Calculated properties

hexagonal CoAg (#187), biaxially strained by -3% in the (11-20) plane, cell otherwise fixed
functional: DFT (PBEsol)
DOS near EF (about ±0.2 eV): 1.169 states/eV per atom
mean Fermi velocity ⟨vF⟩: 2.924 10⁵ m/s
DOS spin polarization near EF: -74.75 %
max. atomic spin moment ms: 1.699 μ_B
mean in-plane stress σ∥ (positive = tensile): -12.36 GPa

rhombohedral MgZn2O3 (#146), at a pressure of 5 GPa
functional: CHGNet 0.3.0 (machine-learned potential)
volume: 11.9 A^3/atom

Cs4BiNbCl12 (P-3m1)
functional: DFT (PBE)
volume: 37.1 A^3/atom

tetragonal BaRh2Ge2 (#139)
functional: DFT (PBEsol)
density ρ: 7.942 g/cm^3
average nearest-neighbour interatomic distance: 2.624 Å
a: 4.172 Å
lattice parameter c: 11.73 Å
⟨dNN⟩ (Ba site, 16-fold coordination): 3.498 Å